Computed values

Calculations on Hf1 Mg1 O3 (space group #161) with PBEsol yield a wavenumber of the lowest-lying optical phonon at the Brillouin zone centre (negative if imaginary) of 155.4 1/cm, an average κ_L at room temperature of 11.08 W/m-K, a lattice thermal conductivity κ_⊥ (normal to c) at room temperature of 10.48 W/m-K and a direction-averaged lattice contribution to the thermal conductivity at room temperature with every element isotopically pure of 11.16 W/m-K.
With PET-OMat-S (machine-learned potential), we obtain for Al1 Ga2 In2 N5 (space group #160) a wavenumber of the lowest-lying optical phonon at the Brillouin zone centre (negative if imaginary) of 62.20 1/cm.
Calculations on Ga1 Pt1 Sc1 (space group #194) with MACE-MPA-0 (machine-learned potential) yield a wavenumber of the lowest-lying optical phonon at the Brillouin zone centre (negative if imaginary) of 30.25 1/cm.
Calculations on Ba2AlSbO6 (space group Fm-3m) with HISS+SOC yield a wavenumber of the lowest-lying optical phonon at the Brillouin zone centre (negative if imaginary) of 147.6 1/cm.